DFT results

| Compound | Space group | Case | Functional | Remark | Result |
|---|---|---|---|---|---|
| HfLi2N2 | P-3m1, no. 164 | - | DFT (PBE) | without LO-TO splitting | ω_max(Γ) 635 cm^-1 |
| GeSi2O6 | C222, no. 21 | P = 6 GPa | r2SCANh | - | calculated bandgap 6.13 eV |
| InSbSeTe2 | - | two-dimensional (2D) nanosheet, using the BiSbSeTe2 cell parameters | DFT (PBEsol) | doubtful | EA 4.49 eV |
| O3-VNaO2 | - | (001) plane strained biaxially by +3% | SevenNet-l3i5+D3(BJ) (machine-learned potential) | not the ground state; without LO-TO splitting | ω_max(Γ) 492 cm^-1 |
| Al6Cd4O12S | I-43m, no. 217 | - | HSE06@PBE | - | calculated direct gap Eg,dir 4.324 eV |
| Al2Ga2SiO8 | C2/m, no. 12 | (001) plane strained biaxially by -0.8% | DFT (PBE) | - | volume 10.1 A^3/atom |
| TiZrO4 | C2/m, no. 12 | - | DFT (PBE) | - | shortest Ti nearest-neighbour distance 1.940 Å; d_max from Ti to its first coordination shell 2.004 Å |
| WMg2B6 | P6/mmm, no. 191 | (0001) plane strained biaxially by -1% | DFT (PBEsol) | - | volume 9.0 A^3/atom |